Simulation summary

Formula & Space group & Method & Remark & BeO–BeSe mixing energy (P63mc endmembers as reference) [meV atom⁻¹] \\
\hline
Be8SeO7 & P3m1 & HSE06 hybrid DFT & doubtful: it includes the strain energy of another functional's geometry & 260.4 \\
Be8Se7O & P3m1, No. 156 & HSE06 hybrid DFT & doubtful: it includes the strain energy of another functional's geometry & 142.5 \\